{"compound": "cubic Hf₃VC₄", "space_group": "Pm3̄m", "system": "substitutional W on the Hf site, 1 in every 12 substituted", "method": "SOGGA", "density of electronic states g(E) within roughly 0.4 eV on either side of the Fermi level [states/eV per atom]": 0.348}
{"compound": "rhombohedral GeBi₂Se₄", "space_group": "R3m", "method": "TASK", "effective mass of electrons [m_0]": 0.27}
{"compound": "monoclinic CdZn₄Te₅", "space_group": "Cm", "method": "DFT-PBEsol", "hole effective mass (harmonic mean over directions) [m_0]": 0.200, "shear modulus (VRH average) [GPa]": 21.58, "VRH Young's modulus [GPa]": 56.33, "VRH Poisson's ratio": 0.305, "isotropic aggregate VP [km s⁻¹]": 3.648}
{"compound": "FePd2Cu", "space_group": "P4/mmm", "system": "(110) surface, 7.7 Å film", "method": "DFT-r2SCAN", "computed E_gap [eV]": 0.00}